Calculated properties

With DFT (r2SCAN), we obtain for Ca₂LiNaF₆ (Cmc2₁) an E_form of -3.71 eV per atom.

With DFT (r2SCAN), we obtain for Pb₄SbF₁₁ (I4) an E_form of -2.53 eV per atom.

With DFT-PBE, we obtain for V₃AsN (Cmcm) an E_form of -0.76 eV per atom.

Calculations on AlSbO3 (R-3) with r²SCAN+D4 yield an E_form of -2.41 eV per atom.

Calculations on Fe2CoPd (Fm-3m) with DFT-PBE yield an E_form of 0.09 eV per atom.

With r²SCAN+rVV10, we obtain for SnTeS₄ (P3̄m1) an E_form of -0.21 eV per atom.

With r²SCAN+U, we obtain for Fe₂Mn₃O₂F₈ (P4̄2₁m) an E_form of -2.59 eV per atom.

With DFT-PBE, we obtain for Mn₃Rb₂Cl₁₂ (P4̄) an E_form of -1.18 eV per atom.

Calculations on Tl3BiI6 (C2/m) with r²SCAN+rVV10 yield an E_form of -0.60 eV per atom.

Calculations on MnNa₂F₅ (C2/c) with r²SCAN+U yield an E_form of -2.95 eV per atom.

Calculations on InKTe₂ (I4/mcm) with HSEsol yield an E_form of -0.83 eV per atom.

With DFT (r2SCAN), we obtain for InReO4 (I41/a) an E_form of -1.58 eV per atom.

With r²SCAN+rVV10, we obtain for SnZnNaK (Pmmn) an E_form of -0.19 eV per atom.

Calculations on Au₅Ag₃S₄ (R3̄m) with DFT-PBEsol yield an E_form of 0.01 eV per atom.

With DFT (r2SCAN), we obtain for NiMn₂K₃P₃ (P4/nmm) an E_form of -0.61 eV per atom.

With DFT-PBE, we obtain for DyRhSi (Pnma) an E_form of -1.05 eV per atom.

With DFT (r2SCAN), we obtain for Al2W2O9 (I4/m) an E_form of -2.57 eV per atom.

Calculations on RbSr3Sn3Cl13 (R3) with HSEsol yield an E_form of -1.88 eV per atom.

With r²SCAN+rVV10, we obtain for Pd₃Rb₂Se₄ (Fmmm) an E_form of -0.81 eV per atom.

With r²SCAN+U, we obtain for FeKSi₂O₆ (P1) an E_form of -2.61 eV per atom.

Calculations on Ni₉La₂B₆ (R3̄m) with DFT-PBE yield an E_form of -0.33 eV per atom.

Calculations on SnErLi (P6₃mc) with DFT-PBE yield an E_form of -0.64 eV per atom.

With r²SCAN+rVV10, we obtain for Hf₂CuPS₆ (R3) an E_form of -1.10 eV per atom.

With r²SCAN+U, we obtain for MgFeV2O8 (P-1) an E_form of -2.19 eV per atom.